First-principles data

1. Ge5Si5C2 (P1), neutral Li interstitial, 48-atom cell, from the pure elements: r2SCAN+SOC (remark: doubtful: it includes the strain energy of another functional's geometry) defect formation energy -0.7 eV
2. K3TiTa2O9 (P-3m1, No. 164), O_i[0] defect, 30-atom cell, from the pure elements: DFT-PBEsol defect formation energy 1.1 eV
3. Sr3Ga3Ge2TaO14 (P321, No. 150), V_Sr[0] defect, 46-atom cell, from the pure elements: hybrid DFT (HSE06) (remark: doubtful: it includes the strain energy of another functional's geometry) defect formation energy 11.4 eV
4. vacancy-ordered double perovskite Rb2TeI6 (P4/mnc), neutral I vacancy (5-fold site), 36-atom cell, from the pure elements: r2SCAN+D4 (remark: doubtful: it includes the strain energy of another functional's geometry) defect formation energy 1.5 eV
5. Fe2CoPt2Ni3 (P4mm, No. 99), Ni_Pt[0] defect, 32-atom cell, from the pure elements: PET-OMat-S (machine-learned potential) defect formation energy 0.1 eV
6. Hf3S2SeTe3, V_S[0] defect in a sheet, 36-atom cell, from the pure elements: r2SCAN+D3(BJ) defect formation energy 4.6 eV
7. CaPd2Ag4 (I4/mmm, No. 139), V_Pd[0] defect, 28-atom cell, from the pure elements: DFT (r2SCAN) defect formation energy 1.5 eV
8. molybdenum(VI) nitride trichloride (MoNCl3) (P-1, No. 2), V_Mo[0] defect (site 2 of 2), 40-atom cell, from the pure elements: rVV10 defect formation energy 7.1 eV
9. ScCoNiGe2 (I-4m2, No. 119), Sc_Ge[0] defect, 25-atom cell, from the pure elements: hybrid DFT (HSE06) (remark: doubtful: it includes the strain energy of another functional's geometry) defect formation energy 2.1 eV
10. Cd3Ga2GeO8 (Cm), neutral O vacancy (site 7 of 8), 28-atom cell, from the pure elements: DFT (r2SCAN) defect formation energy 4.7 eV
11. InGa5TeSe5, In_Ga[0] defect (site 1 of 5) in a sheet, 36-atom cell, from the pure elements: DFT (r2SCAN) defect formation energy 0.2 eV
12. Nb5Ru3 (P4/mmm, No. 123), V_Ru[0] defect (site 1 of 2), 32-atom cell, Ru-rich: DFT (r2SCAN) defect formation energy 2.5 eV
13. Mo12Ir2PtAl (Pmm2), neutral Ir-on-Mo antisite (next to 3 Ir, 10 Mo and 1 Pt), 32-atom cell, from the pure elements: DFT (r2SCAN) defect formation energy -0.2 eV
14. Cd4SnS4Se (Cm, No. 8), V_S[0] defect (site 1 of 4), 30-atom cell, from the pure elements: DFT (r2SCAN) defect formation energy 3.0 eV
15. Ba3ZrTi2O9 (Amm2, No. 38), V_Ba[0] defect (site 2 of 2), 30-atom cell, from the pure elements: SevenNet-0 (machine-learned potential) defect formation energy 8.5 eV
16. GaAl3B2P6 (C2, No. 5), Al_P[0] defect (next to 2 Al and 2 B), 36-atom cell, from the pure elements: DFT (LDA) (remark: doubtful: it includes the strain energy of another functional's geometry) defect formation energy 2.2 eV